Simulation summary

crystal, space group, theory, magnetic moment per atom [μB/atom]
CuRh₁₄Mn, "P4/mmm, No. 123", r²SCAN, 0.09
PdRhFeMg, "F4̄3m, No. 216", r²SCAN, 1.04
NiLaO₃, "I4/mcm, No. 140", r2SCAN+U, 0.20
Co₂MoTi₃, "P4/mmm, No. 123", r²SCAN, 0.00
MnTi₂Si₂, "P4/mbm, No. 127", r²SCAN, 0.43
La3Si, Cmcm, r²SCAN, 0.00
Cu₄Ni₁₅V, "P4/mmm, No. 123", r²SCAN, 0.32
AgO₄F, "C2/m, No. 12", r2SCAN+rVV10, 0.00
GaFe₂Zr₆, "Immm, No. 71", r²SCAN, 0.05
Mo₄Ta₅Ti, "P4/mmm, No. 123", r²SCAN, 0.00
RhCoMn₂Ti₂Ge₂, "P4̄m2, No. 115", r²SCAN, 0.00
nickel metavanadate, "Amm2, No. 38", r2SCAN+U, 0.00
MnAcCsS₄, "P2₁/m, No. 11", r2SCAN+rVV10, 0.00
In₅CrSr, "P4/mmm, No. 123", r²SCAN, 0.51
PdRh₂Fe₃, "P4/mmm, No. 123", r²SCAN, 2.06
CuAg₂Br₆, "P2₁/c, No. 14", r2SCAN+U+rVV10, 0.00